Te4Se5 [C2]; r²SCAN+rVV10; density 5.59 g/cm³; energy above competing phases 0 meV/atom; cohesive energy 2.61 eV/atom